First-principles data

At the DFT (PBE) level, a neutral native carbon interstitial in cubic TaC (C-rich limit, 32-atom supercell) shows a defect formation enthalpy ΔH_f of 5.43 eV.
At the DFT (PBEsol) level, a neutral Pd vacancy in Pt3PdSi4 [Pm] (32-atom cell, from the pure elements) shows a defect formation enthalpy ΔH_f of 1.82 eV.
At the DFT (PBEsol) level, a neutral selenium antisite on the germanium site in rhombohedral GeSe [R3m, rhombohedral] (Se-rich limit, 32-atom supercell) shows a defect formation enthalpy ΔH_f of 0.81 eV.
According to DFT-LDA, a neutral nickel antisite on the silicon site (4-fold site) in NiCoSi4 [R-3m, rhombohedral] (24-atom supercell, elemental reference states) has a defect formation enthalpy ΔH_f of 0.96 eV.
At the DFT (PBE) level, a neutral aluminum antisite on the nickel site in L21-AlNi2Ti (32-atom supercell, elemental reference states) shows a defect formation enthalpy ΔH_f of 0.87 eV.
At the PET-OMat-S (machine-learned potential) level, a neutral Pd interstitial in L12 LaPd3 [Pm-3m] (32-atom cell, Pd-rich) shows a defect formation enthalpy ΔH_f of 0.11 eV.
According to PET-OMat-S (machine-learned potential), a neutral vacant germanium site (site 1 of 3) in ordered Ge0.375Si0.625 [Pm, monoclinic] (Ge-rich limit, 32-atom supercell) has a defect formation enthalpy ΔH_f of 3.21 eV.
At the SevenNet-l3i5 (machine-learned potential) level, a neutral vacant ruthenium site in PdRuSi4 [R-3m, rhombohedral] (24-atom supercell, elemental reference states) shows a defect formation enthalpy ΔH_f of 1.79 eV.
At the DFT (PBEsol) level, a neutral vacant titanium site in TiO2-II [Pbcn, orthorhombic] (O-rich limit, 24-atom supercell) (remark: doubtful) shows a defect formation enthalpy ΔH_f of 6.23 eV.
At the SCAN level, a neutral Ni vacancy in TiNiSi4 [R-3m] (24-atom cell, from the pure elements) (remark: doubtful: it includes the strain energy of another functional's geometry) shows a defect formation enthalpy ΔH_f of 2.18 eV.
At the DFT-LDA level, a neutral native boron interstitial in Mo2CB [R-3m, rhombohedral] (28-atom supercell, elemental reference states) shows a defect formation enthalpy ΔH_f of 0.72 eV.
According to DFT (PBEsol), a neutral C-on-Si antisite in 2H-SiC [P63mc] (36-atom cell, Si-rich) (remark: doubtful: it includes the strain energy of another functional's geometry) has a defect formation enthalpy ΔH_f of 4.33 eV.
At the rev-vdW-DF2 level, a neutral vacant chlorine site in ReNCl4 [I4, tetragonal] (24-atom supercell, elemental reference states) shows a defect formation enthalpy ΔH_f of 1.61 eV.
At the DFT-LDA level, a neutral Ru-on-Ta antisite in TaNbRu6 [P4/mmm] (32-atom cell, from the pure elements) shows a defect formation enthalpy ΔH_f of 1.18 eV.
According to PET-OMat-S (machine-learned potential), a neutral vacant silicon site (site 1 of 7) in ordered Sn0.0625Si0.4375Ge0.5 [P1, triclinic] (32-atom supercell, elemental reference states) has a defect formation enthalpy ΔH_f of 2.25 eV.
According to r2SCAN+D3(BJ)-ATM, a neutral vacant oxygen site (site 4 of 6) in ScLuLa2O6 [Pm, monoclinic] (30-atom supercell, elemental reference states) has a defect formation enthalpy ΔH_f of 6.77 eV.